First-principles data

Task: estimate the r2SCAN, with independent particles result for orthorhombic ordered W0.25Mo0.75 in Ibam.
Answer: Im(ñ) of the film at 193 nm 3.09, n_film(193 nm) 1.09 and thickness for OD 3 at 193 nm 35 nm

Q: What does r2SCAN+rVV10 give for cubic SrSn3Se4 in Pm-3m?
A: The bulk elastic modulus is 53 GPa.